crystal & space group & system & theory & result \\
\hline
Sr2PbHfO6 & Fm-3m & - & r²SCAN & mass per unit volume 7.547 g/cc; average nearest-neighbor distance 2.230 Å; unit-cell parameter a 8.331 Å; average distance from the Hf site to its 6 nearest neighbors 2.040 Å \\
ZrVN2 & P4/mmm & - & r²SCAN & D(E) averaged from about 0.2 eV below to about 0.2 eV above E_F 0.407 states/eV per atom; mean Fermi speed 4.075 10⁵ m/s; spin polarisation near the Fermi level 52.16 %; largest single-site spin moment (m_max) 1.683 μB \\
TiWO5 & Amm2 & - & PET-OMat-S (machine-learned potential) & lowest zone-center optical phonon frequency (negative if imaginary) -364.0 cm⁻¹ \\
CdHgSSe & P3m1 & +1.6% [0001] uniaxial strain & r²SCAN & mean atomic volume 27.7 Å³/atom \\